DFT results

adsorbed CH₃CH₂CHC on Ir(100) was studied in rev-vdW-DF2, where its nearest-neighbour C_ads–Ir_surf distance equals 2.15 angstrom and its d_max(C-C) within the adsorbate equals 1.53 angstrom.

A C atom (bonded to 3 H and C) of intact adsorbed Pt(MeCp)Me3 on clean (0001) surface of β-Si₃N₄ (coverage 0.67 per nm²) was studied in r2SCAN ΔSCF on r2SCAN+rVV10 geometries (remark: not checked against measurements; the surface is metastable, as it has a lower form; partly dissociated, with a bond stretched by over 18%; at best metastable, as a reacted form is lower), where its core-level C 1s binding-energy shift (relative to C bonded to 3 H and C in gaseous Pt(MeCp)Me3) equals 0.35 eV, its initial-state part of the C 1s shift (relative to C bonded to 3 H and C in gaseous Pt(MeCp)Me3) equals 1.18 eV and its final-state (screening) part of the C 1s shift (relative to C bonded to 3 H and C in gaseous Pt(MeCp)Me3) equals -0.83 eV.